compound, symmetry, method, volume [Å³ per atom]
TiVAl₆, P4/mmm, DFT-HSE06, 15
ZrAuZnSn, Pmmm, DFT-PBEsol, 18